monoclinic CoFI (P21/m) was studied in r2SCAN+rVV10, where its I-site bond length averaged over the 3 nearest neighbours equals 2.728 angstrom.